DFT results

- ZrMoN(001) [P4/nmm, tetragonal]: DFT (r2SCAN) meta-GGA (r2SCAN) adsorption energy for *H 0.48 eV, E$_{ads}$ of OH (r2SCAN) -0.821 eV, E$_{ads}$(H) − E$_{ads}$(OH) (r²SCAN) 1.31 eV
- NiCd(111) [Fd$\bar{3}$m, cubic]: DFT (r2SCAN) meta-GGA (r2SCAN) adsorption energy for *H -0.38 eV, meta-GGA (r2SCAN) adsorption energy for *S -1.466 eV, difference in adsorption energies (H minus S) at the r²SCAN level 1.09 eV